When the bimolecular gas-phase abstraction step GeH3 + InCl3 → GeH3Cl + InCl2 is calculated with transition-state theory with Eckart tunneling on PW6B95-D3(BJ)//ωB97X-D3(BJ) (remark: overstated, as the saddle lies below the reactants), the log10 k at 100 °C (high-pressure limit, k in cm³ molecule⁻¹ s⁻¹) is -11.1, the log10 k at 200 °C (high-pressure limit, k in cm³ molecule⁻¹ s⁻¹) is -11.5, the log10 k at 300 °C (high-pressure limit, k in cm³ molecule⁻¹ s⁻¹) is -11.8 and the log10 k at 400 °C (high-pressure limit, k in cm³ molecule⁻¹ s⁻¹) is -12.0.
When an F atom (bonded to Ta; F-Ta 1.88 Å) of intact adsorbed TaF5 on Ir(111) slab with a p(2×2) array of O adatoms in threefold fcc positions (¼ monolayer) (surface concentration Γ = 0.98 nm⁻²) is calculated with RPBE ΔSCF on r2SCAN+rVV10 geometries (remark: its lab check passed, but had no case like this; a bond of the surface opens), the F 1s binding energy (referenced to the Fermi level, calibrated to one measured line) is 683.57 eV.